Calculated properties

| Compound | Space group | Theory | Result |
|---|---|---|---|
| Cs2KCeBr6 | Fm-3m | r2SCAN+U | cell volume per atom 43.2 Å3/atom |
| Sc2Co3Ge5 | Cmc21 | r²SCAN | orbital-resolved DOS at EF for Sc 3d (eV⁻¹ per Sc atom) 0.41; orbital-resolved DOS at EF for Co 3d (eV⁻¹ per Co atom) 0.75; orbital-resolved DOS at EF for Ge 4s (eV⁻¹ per Ge atom) 0.026; orbital-resolved DOS at EF for Ge 4p (eV⁻¹ per Ge atom) 0.21 |
| CaMgSe2 | Cmcm | HSE06 | calculated smallest direct gap 3.19 eV; calculated band gap with SOC 3.14 eV |
| Ca2Pd4GeSb3 | P-4m2 | r²SCAN | cell volume per atom 21.6 Å3/atom |
| Y2RuPdAl4 | Amm2 | r²SCAN | modulus of rigidity 40.7 GPa; Young's modulus 106 GPa; transverse contraction ratio 0.30; D_calc 5.38 g/cc; modulus of hydrostatic compression 86.1 GPa; universal anisotropy index A^U 1.3 |
| LaRh2GeP | P4/nmm | r²SCAN | principal EFG component Vzz at the La site 4.75 ×10²¹ V/m²; asymmetry parameter η of the La EFG tensor 0.00; magnitude of CQ(La) 23.6 MHz; La NQR frequency ν_NQR (highest line) 5.07 MHz; principal EFG component Vzz at the Ge site -8.60 ×10²¹ V/m²; asymmetry parameter η of the Ge EFG tensor 0.00 |
| Cs8Ga11Cl | R-3c | r²SCAN | average partial charge on cesium by Bader partitioning 0.71 e; average partial charge on gallium by Bader partitioning -0.44 e; average partial charge on chlorine by Bader partitioning -0.87 e |
| Tl3NbF8 | P63mc | r²SCAN | average partial charge on thallium by Bader partitioning 0.90 e; average partial charge on niobium by Bader partitioning 3.14 e; average partial charge on fluorine by Bader partitioning -0.73 e |
| LaCeBr6 | P-6 | r2SCAN+U shifted to the HSE06 gap | n∞ 1.90; ion-clamped dielectric constant 3.62; real part of the complex refractive index at 589 nm 1.94; long-wavelength birefringence 0.049; refractive-index anisotropy at 589 nm 0.053; Abbe number 38 |
| Pt8Al | I4/mmm | r²SCAN | Pt 5d orbital occupancy per atom 8.9; Pt 5d-band center vs. EF (occupied states) -3.49 eV; Al 3p orbital occupancy per atom 2.2; Al 3p-band center vs. EF (occupied states) -5.10 eV |
| CaSbO(AsO4) | P212121 | r²SCAN | average partial charge on calcium by Bader partitioning 1.66 e; average partial charge on antimony by Bader partitioning 1.97 e; average partial charge on arsenic by Bader partitioning 2.82 e; average partial charge on oxygen by Bader partitioning -1.29 e |
| Hf2Pt3Au | P4mm | r²SCAN | density of states at the Fermi level with spin-orbit coupling 0.28 per eV per atom |
| BaAg2BS4 | I-42m | r²SCAN | bulk elastic modulus 63 GPa |
| CaGaGe | Pnma | r²SCAN | DOS(EF) 0.27 per eV per atom |
| TmAl | Pbcm | r²SCAN | ε2^inter(3 eV) 12; ε2^inter(5 eV) 7.8 |
| BaPd3Zn2 | P6/mmm | r²SCAN | bulk elastic modulus 97 GPa |
| CaAu2Ga2 | P4/nmm | r²SCAN | modulus of rigidity 23.3 GPa; Young's modulus 64.1 GPa; transverse contraction ratio 0.37; D_calc 9.40 g/cc; modulus of hydrostatic compression 83.9 GPa; universal anisotropy index A^U 0.27 |
| Sc2Se3 | R-3c | r²SCAN | ΔHf -1.92 eV per atom |
| V3Cr4Mn | P4/mmm | r²SCAN | CIELAB lightness 79; CIE a* 0.00; CIELAB b* -1; chroma (C*ab) 1 |
| HgCr2Se4 | Fd-3m | r²SCAN | density of states at the Fermi level with spin-orbit coupling 0.00 per eV per atom |
| V6Mo5Rh | Immm | r²SCAN | ρλ figure of merit along the worst transport axis 10.6 ×10⁻¹⁶ Ω m² |
| Y3IrPdAl2Sn2 | Amm2 | r²SCAN | Al 3p orbital occupancy per atom 2.2; Al 3p-band center vs. EF (occupied states) -3.23 eV; Sn 5s orbital occupancy per atom 1.3; Sn 5s-band center vs. EF (occupied states) -7.71 eV; Sn 5p orbital occupancy per atom 3.1; Sn 5p-band center vs. EF (occupied states) -2.36 eV |
| YTiN2 | R-3m | r²SCAN | cell volume per atom 11.7 Å3/atom |
| MoCr3Ga2C2 | P3m1 | r²SCAN | interband ε2 averaged over 800–2500 nm 35 |